First-principles data

- PbSi2Ge3 [#21]: PBE density of states within about 0.4 eV of the Fermi level 0.086 states/eV per atom, energy relative to the I-4m2 order 0.077 meV/atom
- Al3InNAs3 [#8]: r2SCAN density of states within about 0.4 eV of the Fermi level 0.044 states/eV per atom
- SnPb6Ge7 [C2]: r2SCAN density of states within about 0.4 eV of the Fermi level 0.125 states/eV per atom
- hafnium vanadium titanium oxide (HfVTi2O8) [#65], uniaxial strain ∥ [100]: +1.6%: r2SCAN+rVV10 (remark: doubtful) density of states within about 0.4 eV of the Fermi level 0.230 states/eV per atom, spin polarisation near the Fermi level 99.58 %
- Ga3SbB2N6 [#156]: LDA density of states within about 0.4 eV of the Fermi level 0.222 states/eV per atom
- hafnium tungsten titanium carbide (HfW2Ti5C8) [#12], +3.38% shear, axes [010] and [001]: r2SCAN density of states within about 0.4 eV of the Fermi level 0.248 states/eV per atom, energy relative to the unstrained cell 8.195 meV/atom, shear stress 7.385 GPa
- AlNb6SiC4 [#187]: PBE density of states within about 0.4 eV of the Fermi level 0.373 states/eV per atom
- zirconium molybdenum nitride (ZrMo5N6) [#12], +1% equibiaxial strain in (010): PBE density of states within about 0.4 eV of the Fermi level 0.405 states/eV per atom
- Au-Cu-Sn compound AuCuSn2 [#156]: PBEsol density of states within about 0.4 eV of the Fermi level 0.329 states/eV per atom
- TaSi5C6 [#156]: r2SCAN density of states within about 0.4 eV of the Fermi level 0.156 states/eV per atom
- palladium phosphide (Pd3P) [#82]: PBE density of states within about 0.4 eV of the Fermi level 0.408 states/eV per atom
- Co4V2TiZrSi4 [#6]: PBEsol density of states within about 0.4 eV of the Fermi level 0.815 states/eV per atom
- nickelous oxide (NiO) [#129]: LDA density of states within about 0.4 eV of the Fermi level 0.857 states/eV per atom
- filled skutterudite LaOs4P12 [Im-3]: PBEsol (remark: doubtful) density of states within about 0.4 eV of the Fermi level 0.230 states/eV per atom
- TaNbW2Si8 [Cmmm], Cmmm order with 50% unlike pairs: LAK density of states within about 0.4 eV of the Fermi level 0.217 states/eV per atom
- titanium hafnium niobium oxide (TiHf2NbO8) [#47]: PBEsol (remark: doubtful) density of states within about 0.4 eV of the Fermi level 0.284 states/eV per atom, spin polarisation near the Fermi level 24.68 %
- hafnium molybdenum nitride (HfMo2N3) [#164]: WC density of states within about 0.4 eV of the Fermi level 0.359 states/eV per atom
- hafnium tungsten molybdenum nitride (HfW2Mo3N6) [#164], P = 2 GPa: PBE density of states within about 0.4 eV of the Fermi level 0.389 states/eV per atom
- Ti3VSi8 [Amm2], -2.4% biaxial strain in the (001) plane: SCAN density of states within about 0.4 eV of the Fermi level 0.331 states/eV per atom
- HfZr2CN2 [C2/m]: r2SCAN density of states within about 0.4 eV of the Fermi level 0.260 states/eV per atom
- zirconium molybdenum nitride (ZrMo2N3) [#182], (11-20)-plane biaxial strain: +2.4%, cell clamped out of plane: PBE density of states within about 0.4 eV of the Fermi level 0.415 states/eV per atom
- manganese monotelluride (MnTe) [#63], +3% equibiaxial strain in (001): PBEsol density of states within about 0.4 eV of the Fermi level 0.616 states/eV per atom, largest spin moment on one atom 3.708 μB, energy relative to the unstrained cell 9.650 meV/atom, mean in-plane stress, positive in tension 2.537 GPa [measured: unstrained MnTe (NiAs type, P63/mmc): ordered moment = 5 μB (for Mn)]
- rhenium ditelluride (ReTe2) [#205], -0.8% equibiaxial strain in (110): PBE density of states within about 0.4 eV of the Fermi level 0.930 states/eV per atom, spin polarisation near the Fermi level -31.08 %, largest spin moment on one atom 0.492 μB, energy relative to the unstrained cell 2.095 meV/atom, mean in-plane stress, positive in tension -1.746 GPa
- VMo3S2Te6 [#25], (010)-plane biaxial strain: +3%, cell clamped out of plane: rev-vdW-DF2 density of states within about 0.4 eV of the Fermi level 0.388 states/eV per atom, mean in-plane stress, positive in tension 4.324 GPa
- Ag-Cu-Sn compound Ag11CuSn4 [#25], +2.4% equibiaxial strain in (001): LDA (remark: doubtful: the k-mesh, or the interpolation on it, may be too coarse) density of states within about 0.4 eV of the Fermi level 0.255 states/eV per atom
- In5Bi3 [I4/mcm]: r2SCAN+SOC density of states within about 0.4 eV of the Fermi level 0.412 states/eV per atom
- molybdenum tantalum sulfide (Mo3TaS8) [#187]: PBE+D3(BJ) (remark: doubtful) density of states within about 0.4 eV of the Fermi level 0.174 states/eV per atom
- Mn-Fe-Pt-Pd compound MnFePtPd9 [#156], at the lattice parameters of MnFePtNi9: optB88-vdW density of states within about 0.4 eV of the Fermi level 0.891 states/eV per atom, spin polarisation near the Fermi level -0.34 %, largest spin moment on one atom 3.519 μB
- PbGe2 [P-6m2]: AM05 density of states within about 0.4 eV of the Fermi level 0.222 states/eV per atom
- tantalum tungsten nitride (TaW5N6) [#156], at the lattice parameters of TaNb5N6: PBE density of states within about 0.4 eV of the Fermi level 0.752 states/eV per atom
- ordered WGe0.5Si1.5 [#6], uniaxial strain ∥ [001]: +1.5%: LDA density of states within about 0.4 eV of the Fermi level 0.165 states/eV per atom
- tantalum tungsten silicide (TaW3Si8) [#139], uniaxial strain ∥ [001]: +3%: r2SCAN density of states within about 0.4 eV of the Fermi level 0.220 states/eV per atom